DFT results

compound  space group  system  theory  result
MgTaCu2  Pmmm  -  DFT-PBEsol  cell volume per atom 14.7 A^3/atom
AlBNP  No. 156  uniaxially strained by -3% along [1-100], zero transverse strain  DD-PBE0  theoretical minimum vertical band gap 2.086 eV
NaCd$_{2}$GaS$_{4}$  No. 121  -  r2SCAN+D3(BJ)  cell volume per atom 23.8 A^3/atom
MgZn7O8  P3m1  -1.5% biaxial strain in the (0001) plane  DFT-r2SCAN  lattice strain Δd/d$_{0}$ of the (0001) planes 1.505 %